Computed values

[r2SCAN+U shifted to the HSE06 gap] triclinic V₆O₁₁F (space group No. 1): calculated absorption onset relative to the band gap = 0.29 eV, photon energy at which the direct absorption coefficient reaches 10 μm⁻¹ = 1.76 eV, direct contribution to the absorption coefficient at 589 nm = 14 per μm, theoretical maximum power conversion efficiency of a 0.5 μm thick solar cell from direct absorption = 22.7 %
[r2SCAN meta-GGA] LaPd4Si2 (space group P42/mnm): Im ε_inter at ħω = 0.5 eV = 71, Im ε_inter at ħω = 0.75 eV = 49, Im ε_inter at ħω = 1 eV = 32, Im ε_inter at ħω = 1.25 eV = 36, Im ε_inter at ħω = 1.5 eV = 24, Im ε_inter at ħω = 2 eV = 16
[r2SCAN meta-GGA] Ca2Pd3PtGe4 (space group P-4m2): real part of the relative permittivity at 633 nm = -11, dielectric loss factor ε″ at 633 nm wavelength = 11
[r2SCAN meta-GGA] monoclinic Mg₇Pd₂Ga₂ (space group No. 12): average Mg Bader charge = 1.41 e, average Pd Bader charge = -3.29 e, average Ga Bader charge = -1.65 e
[r2SCAN meta-GGA] tetragonal La₂CeSi₂ (space group No. 127): formation energy per atom = -0.68 eV/atom
[r2SCAN meta-GGA] orthorhombic CrMnB (space group No. 70): Cr 3d electron count per atom (filled states) = 5.2, centroid of the occupied Cr 3d PDOS (EF = 0) = -2.25 eV, Mn 3d electron count per atom (filled states) = 5.7, centroid of the occupied Mn 3d PDOS (EF = 0) = -2.77 eV, B 2p electron count per atom (filled states) = 2.7, centroid of the occupied B 2p PDOS (EF = 0) = -4.48 eV
[r2SCAN meta-GGA] tetragonal BaAuIn₅ (space group No. 123): R(450 nm) = 68 %, R(550 nm) = 69 %, R(633 nm) = 74 %, R(650 nm) = 75 %
[r2SCAN meta-GGA] orthorhombic ScPd₆Au₅ (space group No. 71): unscreened plasma energy of the conduction electrons = 4.33 eV, lowest principal unscreened plasma frequency = 3.98 eV, first (lowest) plasmon energy = 20.98 eV, plasmonic quality factor −ε1/ε2 at 633 nm = 0.13, solar absorptivity of the opaque material = 38 %, visible transmittance T_vis at a film thickness of 10 nm = 22 %
[r2SCAN meta-GGA] tetragonal Sc₃RuAu₂ (space group No. 123): V/N = 18.3 Å³ per atom
[r2SCAN+SOC] Cs2Sn2SeS2 (space group C2/m): spin-orbit-induced spin splitting in the valence band = 0.00 meV, k-linear spin-splitting coefficient of the valence band = 0.00 eV Å, energy separation of the spin-split conduction bands = 0.00 meV, spin-splitting coefficient α for conduction electrons = 0.00 eV Å
[r2SCAN meta-GGA] orthorhombic CaPd (space group No. 63): electric field gradient Vzz at Ca = -0.55 ×10²¹ V/m², EFG asymmetry (Ca) = 0.45, magnitude of CQ(Ca) = 0.538 MHz, highest Ca NQR frequency = 0.113 MHz, electric field gradient Vzz at Pd = 4.97 ×10²¹ V/m², EFG asymmetry (Pd) = 0.65
[r2SCAN meta-GGA] triclinic strontium iodate (space group No. 2): electron mass 9° off the [11̄0] direction = 1.5 m_e, electron mass 6° off the [101] direction = 2.5 m_e, electron mass 18° off the [111̄] direction = 5.1 m_e
[r2SCAN meta-GGA] hexagonal Ti₆NiTe₂ (space group No. 189): shear modulus μ = 68.8 GPa, elastic modulus (E) = 175 GPa, Poisson ratio = 0.27, crystal density = 6.39 g/cm3, B = 128 GPa, universal anisotropic index = 0.04
[r2SCAN meta-GGA] CaMgGa2Al2 (space group P-3m1): electric field gradient Vzz at Ca = -0.54 ×10²¹ V/m², EFG asymmetry (Ca) = 0.00, magnitude of CQ(Ca) = 0.531 MHz, highest Ca NQR frequency = 0.114 MHz, electric field gradient Vzz at Mg = -0.13 ×10²¹ V/m², EFG asymmetry (Mg) = 0.00
[r2SCAN meta-GGA] LaY3Co8 (space group R3m): La 5d electron count per atom (filled states) = 2.8, centroid of the occupied La 5d PDOS (EF = 0) = -2.47 eV, La 4f electron count per atom (filled states) = 0.3, centroid of the occupied La 4f PDOS (EF = 0) = -1.64 eV, Y 4d electron count per atom (filled states) = 2.3, centroid of the occupied Y 4d PDOS (EF = 0) = -2.45 eV
[r2SCAN+rVV10 shifted to the HSE06 gap] trigonal CsTlCeBr₆ (space group No. 163): calculated absorption onset relative to the band gap = 0.12 eV, photon energy at which the direct absorption coefficient reaches 10 μm⁻¹ = 2.39 eV, direct contribution to the absorption coefficient at 589 nm = 0.00 per μm, theoretical maximum power conversion efficiency of a 0.5 μm thick solar cell from direct absorption = 14.6 %